First-principles data

Q: What does r²SCAN+rVV10 give for the etch step F2(g) → 2 F (together on the site's own Ge), with the surface's Ge-Ge (the named bond) and Ge-F parted, and Ge-F formed (the first reaction of F2 near the Ge-Ge back bond of (*Ge)(*GeH)2GeF) on hydrogen-terminated germanium (110) with one Ge-H bond per top-layer atom (1.36 nm² cell) (remark: this method missed its lab check on barriers; another bond may react more easily; no saddle was found)?
A: The activation barrier (from the start of the path) is 0.00 eV.

Task: estimate the r²SCAN result for interstitial N at the coincidence interface of tetragonal MoSi2(110) with TiN(001) (one solute atom per 1.06 nm², matched at 6:12 surface cells, rotated by 1.7°, TiN strained by 2.7% and -3.8%) (remark: not checked against measurements; an idealized interface, with no sites tried inside the TiN).
Answer: segregation energy from an interstitial site in bulk MoSi2 (negative if bound) (most stable site) -3.94 eV

Task: estimate the r²SCAN result for a Zn atom (bonded to 5 O; 3.95 Å from the defect) at interstitial H (charge -1; as a hydroxyl; nearest metals Zn at 2.5 Å, Zn at 2.7 Å, In at 2.8 Å, In at 2.8 Å and In at 2.9 Å) in amorphous ternary oxide containing indium and zinc in a mole ratio of 5 to 1 (remark: such values missed their lab check; a learned potential made the glass; it may ionize in a larger cell; metals trap two of the electrons, and in HSE06 such forms are almost never as stable as charge +1).
Answer: quadrupole coupling C_Q of ⁶⁷Zn 11.3 MHz and field-gradient asymmetry η 0.75

Q: What does r²SCAN give for the 3C polytype of SiC (F-43m) in which vanadium substitutes for 1.56% of the silicon atoms (7.6×10²⁰ dopants per cm³) (periodic array of neutral dopants, at the undoped r2SCAN lattice, site symmetry -42m, no spin-orbit coupling) (remark: not checked against measurements; another form is close in energy, and other methods may prefer it)?
A: The shift of the valence band edge on doping (aligned at the host's cores) is -0.049 eV, the spectral weight kept by the valence band edge is 96 %, the share of the valence band edge on V is 1.0 %, the spin splitting of the valence band edge (minority minus majority) is 0.003 eV, the shift of the conduction band edge on doping (aligned at the host's cores) is -0.001 eV and the spectral weight kept by the conduction band edge is 94 %.

Task: estimate the HSE result for the zirconium-vacancy pair (Zr_Y–V_Y) in cubic Y2O3 (in its lowest form at each charge) (remark: not checked against measurements).
Answer: lowest principal value of the elastic dipole (positive if it expands the crystal) (charge -2, Fermi level at the valence band top) -1.9 eV, middle principal value of the elastic dipole (positive if it expands the crystal) (charge -2, Fermi level at the valence band top) 1.7 eV and highest principal value of the elastic dipole (positive if it expands the crystal) (charge -2, Fermi level at the valence band top) 10.0 eV

Q: What does RPBE//r²SCAN+rVV10 give for the etch step *PH2 + *PH → *P + PH3(g) (PH3 forming from PH2 and a neighbouring PH; once the site has reacted with 3 HBr) on clean GaP(110) (1.25 nm² cell) (remark: not checked against measurements; a better way to the gas may need less; the product's form varies between like surfaces)?
A: The desorption energy of the gaseous product is -0.11 eV.

Task: estimate the r²SCAN on HSE06 geometries result for C on O's site next to Sc on Hf's site in HfZrO4 (Pc) (polar orthorhombic phase, Hf and Zr in alternate (001) planes, charge +2, spin 1/2, on the O site with 1 Hf and 2 Zr at a mean 2.11 Å, about C1 symmetry, nucleus: C with 2 O at 1.36 to 1.41 Å, 1 Zr at 2.22 Å, 1 Sc at 2.26 Å and 1 Hf at 2.66 Å, part of the defect and with the most spin) (remark: in a test radical the isotropic part was over 25% off the all-electron value).
Answer: isotropic ¹³C hyperfine coupling a 116 MHz and axial ¹³C hyperfine coupling b (A∥ = a + 2b) 62.8 MHz

Q: What does HSE give for Be on B's site next to a vacancy of N in BN (F-43m) (charge +1, spin 1/2, about C3v symmetry, nucleus: B with 4 N at 1.55 to 1.60 Å, 2.4 Å from the atom with the most spin, mean of 6 alike) (remark: in a test radical the isotropic part was over 25% off the all-electron value)?
A: The principal ¹¹B hyperfine value (smallest in size) is 4.01 MHz, the principal ¹¹B hyperfine value (middle in size) is 4.20 MHz, the principal ¹¹B hyperfine value (largest in size) is 6.71 MHz and the core-polarization part of the isotropic ¹¹B hyperfine coupling is -0.54 MHz.

Task: estimate the DD-PBE0 on HSE06 geometries result for the scandium-titanium pair (Sc_Hf–Ti_Hf) in monoclinic HfO2 (charge 0, spin 1/2, about C1 symmetry, nucleus: Hf with 7 O at 2.03 to 2.22 Å, 2.15 Å from the atom with the most spin) (remark: a lower, rearranged state exists; the isotropic part lacks core polarization).
Answer: isotropic ¹⁷⁷Hf hyperfine coupling a -17.4 MHz and axial ¹⁷⁷Hf hyperfine coupling b (A∥ = a + 2b) -0.65 MHz

Task: estimate the RPBE at r²SCAN's lattice result for S on Zn's site in zinc-blende ZnS (F-43m) (charge +2, Cs symmetry) (remark: the structure may be metastable in r2SCAN; the ground state's spin is unsure; the defect has a further local mode, which wasn't calculated).
Answer: bond length S-S (the shortest at the defect, 64-site cell, one k-point) 1.997 Å

Task: estimate the LAK on r²SCAN geometries result for an O atom (bonded to 3 Ga at 1.89 to 2.07 Å) in amorphous Ga2O3 (defect-free, quenched sample 6) (remark: such values missed their lab check; a learned potential made the glass).
Answer: quadrupole coupling C_Q of ¹⁷O 4.19 MHz

Task: estimate the LAK on r²SCAN geometries result for a Ga atom (with a share of the trapped electrons; neighbours O at 1.90, 1.91 and 1.92 Å; nearest metal In at 2.68 Å; 2.62 Å from the defect) at an O vacancy holding one H (charge -1; as H on metal; the missing O was bonded to 3 Ga; nearest metals Ga at 2.0 Å, Ga at 2.0 Å, Ga at 2.6 Å, In at 3.2 Å and Ga at 3.3 Å) in amorphous In-Ga oxide (In:Ga = 1:2) (remark: such values missed their lab check; a learned potential made the glass; metals trap two of the electrons, and in HSE06 such forms are almost never as stable as charge +1).
Answer: quadrupole coupling C_Q of ⁷¹Ga -14.0 MHz and field-gradient asymmetry η 0.30

Task: estimate the HISS + transition-state theory with a kT/h prefactor result for an O vacancy near the interface of SiO2 on a Si0.75Ge0.25(110) layer strained to the Si lattice (0.1 Å into the Si0.75Ge0.25 from interface 1, total charge +1, reaction: Si-H-Si → Si-Si + H on a nearby anion) (remark: one path at one site in one model; not checked against measurements).
Answer: log10 of the zero-point-corrected forward rate per second (at 125 °C) -13.0 and log10 of the zero-point-corrected forward rate per second (at 400 °C) -2.2

Task: estimate the GGA-PBEsol result for Sn (No. 141) (white-tin-type structure, in tension along [110], other stresses relaxed).
Answer: true tensile stress (at 1% tensile strain) 0.67 GPa, true tensile stress (at 2.5% tensile strain) 1.56 GPa, true tensile stress (at 5% tensile strain) 2.82 GPa, true tensile stress (at 7.5% tensile strain) 3.67 GPa, true tensile stress (at 8.8% tensile strain) 3.91 GPa and true tensile stress (at 10% tensile strain) 4.02 GPa

Task: estimate the ωB97M-V/C-PCM//B3LYP-D4 result for the aqueous-phase reaction of HF, with H3O⁺, on Ge(OH)3-F that breaks its Ge-F bond (3 further explicit waters, etchant at 1 mol/L, its parts already together, associative path) (remark: this method missed its lab check).
Answer: Gibbs energy barrier at 25 °C (largest rise from the reactants or any minimum reached first, even off the path) 39.9 kJ/mol and log10 of the Eyring rate per bond in s⁻¹ (25 °C, 1 mol/L of preassociated etchant) 5.8

Task: estimate the LAK on r²SCAN geometries result for an O atom (bonded to 2 Ga and 1 Zn; 3.35 Å from the defect) at an O vacancy (charge +2; the missing O was bonded to 2 Ga and 1 Zn; nearest metals Zn at 2.2 Å, Ga at 2.4 Å, Ga at 2.9 Å, Zn at 3.3 Å and Ga at 3.3 Å) in amorphous ternary oxide containing gallium and zinc in a mole ratio of 5 to 1 (remark: such values missed their lab check; a learned potential made the glass; includes a lasting rearrangement of the glass).
Answer: quadrupole coupling C_Q of ¹⁷O 5.17 MHz

Q: What does r²SCAN+rVV10//rev-vdW-DF2 give for adsorbed HCOO on Me-amd-precovered (2.5 nm⁻²) Rh(111) (1.57 nm² cell, Me-amd: N,N'-dimethylacetamidinate) (remark: the same calculation in rev-vdW-DF2 missed its lab check on clean surfaces; the slab's lower magnetic state isn't used)?
A: The formation energy (against H2O(g), CH4(g) and H2(g)) is 1.05 eV.

Q: What does rev-vdW-DF2 give for MoCl3(ads) on Mo3Si(110) with Si termination and a precoverage of 17.7 Si/nm² (1.35 nm² cell) (remark: the surface itself rearranges; an adsorbed state may be short-lived; the search may have missed a lower arrangement of the layer)?
A: The net Bader charge on the adsorbate is -1.29 e, the work function change on adsorption is 0.43 eV and the highest harmonic wavenumber of the adsorbate is 299 cm-1.

Task: estimate the HSE06 + a hydrogenic model with r²SCAN's band mass result for lanthanum substituting for zinc in ordered Mg0.125Zn0.875Se (No. 216) (an ordered alloy, on the 4b site with 4 Se neighbours at a mean 2.47 Å) (remark: less sure for a partly filled d or f shell; the host's gap may be too narrow; this method missed its lab check).
Answer: transition level above valence band (+1/0) 2.47 eV and transition level below conduction band (+1/0) 0.02 eV

Q: What does DD-PBE0 give for an O vacancy in amorphous Al-Sn-Zn oxide (Al:Sn:Zn = 1:2:4) (mean over sites) (remark: a learned potential made the glass; not checked against measurements)?
A: The transition level below conduction band (+2/0) is 0.73 eV, the transition level below conduction band (+2/0, after any downhill hop at each charge) is 0.60 eV and the transition level below conduction band (+2/0, with both charges kept at one site) is 0.80 eV.

Q: What does optB86b-vdW on r²SCAN geometries give for Y migration by the vacancy mechanism in ZrB2 (P6/mmm) (on Zr's site, paired with a vacancy of Zr, rich limits set by the pure elements or spontaneous vacancies, ignoring other compounds) (remark: the same calculation in r2SCAN missed its lab check; may not be converged with the cell's size; diffusion in real samples may be far faster)?
A: The activation energy of diffusion with equilibrium vacancies (Zr-rich) is 11.47 eV and the activation energy of diffusion with equilibrium vacancies (B-rich) is 8.31 eV.

Q: What does r²SCAN give for a manganese interstitial defect in Si2CN4 (No. 41)?
A: The Bader charge of the Mn atom (defect charge +2) is 1.45 e, the Bader charge of the Mn atom (defect charge +1) is 1.31 e, the Bader charge of the Mn atom (defect charge 0) is 1.19 e, the Bader charge of the Mn atom (defect charge -1) is 1.14 e and the Bader charge of the Mn atom (defect charge -2) is 1.19 e.

Task: estimate the transition-state theory on ωB97M-V//r²SCAN+rVV10 result for the ligand transfer F* + B(CH3)3 → CH3* + BF(CH3)2, which hands CH3 to a top Hf atom (originally bonded to 6 F) on amorphous HfF4 (1.39 nm² cell) (remark: r2SCAN+rVV10 missed its lab check on barriers; a lower path may exist; one site of one small amorphous model; the products lie above the transition state).
Answer: log10 of the rate of crossing the barrier in s⁻¹ (from the gas at 1 Torr, per free site, 150 °C) -3.6, log10 of the rate of crossing the barrier in s⁻¹ (from the gas at 1 Torr, per free site, 250 °C) -3.1, log10 of the rate of crossing the barrier in s⁻¹ (from the gas at 1 Torr, per free site, 350 °C) -2.7, log10 of the rate constant of crossing the barrier in s⁻¹ (from the adsorbed state, 150 °C) 4.0, log10 of the rate constant of crossing the barrier in s⁻¹ (from the adsorbed state, 250 °C) 5.3 and log10 of the rate constant of crossing the barrier in s⁻¹ (from the adsorbed state, 350 °C) 6.2

Q: What does HSE06-D3//r²SCAN+rVV10 give for C2H6 adsorption on NH2- and H-covered Si(100)-2×1, one NH2 and one H per dimer, all NH2 on the same side of the row (coverage 0.85 per nm², intact) (remark: not checked against measurements)?
A: The adsorption energy (negative if bound) is -0.25 eV.